When adsorption structure of SiH3(NiPr2) on bare, non-hydroxylated β-Si3N4(0001) (coverage 0.67 per nm², reacted: split into SiC6H14N (on N and Si), H (on Si) and 2 × H (on N), 1 Si-H and 2 C-H bonds opened) is calculated with HSE06-D3//r2SCAN+rVV10 (remark: not checked against measurements; the surface is metastable, as it has a lower form; other products may be lower), the reactive adsorption energy from the gas (negative if exothermic) is -7.95 eV.
We ran rev-vdW-DF2 on Hf(NMe2)4 adsorbed on Pt(111), with a quarter layer of O in fcc hollows (2×2) (coverage 0.94 per nm², reacted: split into HfC8H23N4 (on O and Pt) and H (on Pt), 2 C-H bonds opened and 1 N-H bond formed) (remark: not checked against measurements; other products may be lower) and found that its reactive adsorption energy from the gas (negative if exothermic) is -3.43 eV.
When a trimethylgallium molecule adsorbed on the bare (110) surface of GaSb (coverage 0.63 per nm², reacted: split into GaC2H6 (on Sb) and CH3 (on Ga), 1 Ga-C bond opened) is calculated with HSE06-D3//r2SCAN+rVV10 (remark: the same calculation in r2SCAN+rVV10 missed its lab check; other products may be lower), the reactive adsorption energy from the gas (negative if exothermic) is -1.50 eV.
When HBr adsorbed on bare tetragonal SrTiO3(001) with TiO2 termination (coverage 0.83 per nm², reacted: split into Br (on Ti) and H (on O), 1 Br-H bond opened) is calculated with RPBE-D3//r2SCAN+rVV10 (remark: not checked against measurements; the real surface's reconstruction is left out; other products may be lower), the reactive adsorption energy from the gas (negative if exothermic) is -1.89 eV.
When CF2 adsorbed on α-cristobalite SiO2(101) with 4.9 NH2 per nm² (coverage 0.61 per nm², reacted: CH2NF2 (with NH2 from the surface, on Si)) is calculated with RPBE-D3//r2SCAN+rVV10 (remark: not checked against measurements; the surface is metastable, as it has a lower form; other products may be lower), the reactive adsorption energy from the gas (negative if exothermic) is -1.81 eV.
We ran rev-vdW-DF2//r2SCAN+rVV10 on SiHCl3 on bare La2O3(0001) in its hexagonal polymorph (coverage 0.83 per nm², reacted: split into SiHCl2 (on La and O) and Cl (on La), 1 Si-Cl bond opened) (remark: not checked against measurements; other products may be lower) and found that its reactive adsorption energy from the gas (negative if exothermic) is -2.24 eV.
We ran RPBE-D3//r2SCAN+rVV10 on 1,1,1,5,5,5-hexafluoro-2,4-pentanedione (enol tautomer) adsorbed on bare MgO(100) (coverage 0.71 per nm², reacted: split into C5HO2F6 (on Mg) and H (on O), 1 O-H bond opened) (remark: not checked against measurements; other products may be lower) and found that its reactive adsorption energy from the gas (negative if exothermic) is -1.74 eV.
We ran ωB97M-V//r2SCAN+rVV10 on Pt(MeCp)Me3 adsorbed on bare GaN(10-10) (coverage 1.01 per nm², reacted: split into PtC8H13 (on Ga and N) and CH3 (on Ga), 4 Pt-C bonds opened) (remark: not checked against measurements; other products may be lower) and found that its reactive adsorption energy from the gas (negative if exothermic) is -2.83 eV.
We ran vdW-DF2 on the PH3/TiC(100) adsorption system with a bare substrate (coverage 0.82 per nm², reacted: split into PH2 (on C and Ti) and H (on C), 1 P-H bond opened) (remark: the same calculation in r2SCAN+rVV10 missed its lab check; other products may be lower) and found that its reactive adsorption energy from the gas (negative if exothermic) is -0.75 eV.
When SiH2Cl2 adsorbed on bare monoclinic ZrO2(001) (coverage 0.93 per nm², reacted: split into SiH2 (on O and Zr) and 2 × Cl (on Zr), 2 Si-Cl bonds opened) is calculated with rev-vdW-DF2//r2SCAN+rVV10 (remark: not checked against measurements; the surface is metastable, as it has a lower form; other products may be lower), the reactive adsorption energy from the gas (negative if exothermic) is -3.15 eV.
When the SiH2Cl2/GaP(110) adsorption system with a bare substrate (coverage 0.80 per nm², reacted: split into SiH2Cl (on P) and Cl (on Ga), 1 Si-Cl bond opened) is calculated with RPBE-D3//r2SCAN+rVV10 (remark: the same calculation in r2SCAN+rVV10 missed its lab check; other products may be lower), the reactive adsorption energy from the gas (negative if exothermic) is -1.17 eV.
We ran RPBE-D3//r2SCAN+rVV10 on NF3 adsorbed on Si0.5Ge0.5(100), with OH on each dimer's Si and H on its Ge, on alternate sides of the row (coverage 0.82 per nm², reacted: split into NF2 (on Ge) and F (on Si), 1 F-N bond opened) (remark: not checked against measurements; one random arrangement of the alloy; other products may be lower) and found that its reactive adsorption energy from the gas (negative if exothermic) is -3.11 eV.